{"compound": "CdSnSe2", "space_group": "P4/mmm", "method": "MS-PBEl", "mean atomic volume [A^3/atom]": 25.2}